Q: What does LAK give for Ba2HfO6Sc (space group #225)?
A: The electronic density of states near the Fermi level (within about 0.2 eV) is 0.690 states/eV per atom.